RuFe₂AlC in P4/mmm, spins parallel | WC | magnetic moment 0.3 μB/atom
Ta₃SiC in Cmcm | MACE-MPA-0 (machine-learned potential) | volume per atom 14 A^3/atom
Hg₂Zn₅S₇ in I4̄m2, -2% biaxial strain in the (001) plane | GGA-PBEsol | electron effective mass m* 0.13 m_0
Li₃NpS₄ in Pmmm | PBEsol+SOC | magnetic moment 0.2 μB/atom
Ti₂Si₅C₇ in R3m | r²SCAN | unit-cell parameter a 3.141 Å | unit cell dimension c 54.61 Å | crystal density 3.418 g/cm^3 | average nearest-neighbor distance 1.907 Å | distance from titanium to the closest atom in its first coordination shell 1.973 Å | longest center-to-vertex distance in the Ti coordination polyhedron 2.082 Å
Cs2NaLi2Br5 in P1, P1 order | GGA-PBEsol | hole effective mass (harmonic mean over directions) 1.347 m_0 | ΔE relative to the C2/m configuration 20.42 meV atom⁻¹
AuAg₅ in C2/m, at 16 GPa | EAM (force field) | volume per atom 15 A^3/atom
LaTi₂FeO₆ in R3 | r²SCAN | ΔE_f -3.0 eV/atom
GaBN₂ in P6̄m2 | MACE-MPA-0 (machine-learned potential) (remark: doubtful: it includes the strain energy of another functional's geometry) | ΔE_f 0.1 eV/atom
Cu2CrCl6 in R3, on the lattice of Cu2MoCl6 | rev-vdW-DF2 | mean density of states in a window of roughly ±0.2 eV centred on E_F 0.873 states/eV per atom | spin polarisation near the Fermi level 90.63 % | largest local magnetic moment (spin contribution) 2.579 μ_B
Mg4Nb2Se9 in P63/m | LAK (remark: doubtful: it includes the strain energy of another functional's geometry) | ΔE_f -1.0 eV/atom
ZrTaAl in P6₃/mmc | EAM (force field) | c44 9.16 GPa | isotropic Poisson ratio (VRH) 0.409 | polycrystalline P-wave velocity 4.125 km s⁻¹ | v_t (polycrystal) 1.617 km s⁻¹ | elastic Debye temperature θ_D 200.6 K
In₄Al₂Sb₃As₃ in P4̄m2, +2.4% biaxial strain in the (001) plane | r²SCAN | 589 nm reflectivity 37.41 % | optical constant n at 193 nm 0.921 | optical constant k at λ = 193 nm 2.284
NbAl3CN3 in P3m1 | r²SCAN | ΔE_f -0.9 eV/atom
Y₄CNS₂ in P2/m, +1.6% biaxial strain in the (001) plane | MGGAC | calculated band-gap energy 0.0 eV
CdHgSe2 in P4/mmm, at 1.5 GPa | r²SCAN | volume per atom 23 A^3/atom